Simulation summary

compound & case & theory & result \\
\hline
an isolated pair of neutral Ca and Ni atoms & lowest electronic state found, positive if the Ni end is positive & scalar-relativistic r2SCAN & dipole moment (1.1 Å apart) -4.51 D; dipole moment (1.2 Å apart) -4.65 D; dipole moment (1.3 Å apart) -4.62 D; dipole moment (1.4 Å apart) -4.52 D; dipole moment (1.5 Å apart) -4.44 D; dipole moment (1.6 Å apart) -4.39 D \\
gaseous TiClBr & name: bromochlorotitanium & ωB97X-D3(BJ) & zero-point energy 0.047 eV \\